Calculated properties

At the G0W0 from r²SCAN level, GaGe2 (space group I41/amd, #141) shows a lifetime of electrons at 2 eV by G0W0 of 10.7 fs, an inelastic mean free path of electrons at 2 eV by G0W0 of 6.6 nm, an inelastic mean free path of electrons at 5 eV by G0W0 of 2.3 nm, a lifetime of holes at 2 eV by G0W0 of 3.1 fs and an inelastic mean free path of holes at 2 eV by G0W0 of 1.9 nm.